First-principles data

Formula  Symmetry  Method  Shear elastic modulus [GPa]  Young's modulus of elasticity [GPa]
NiPdF4  P21/c  r²SCAN  47  125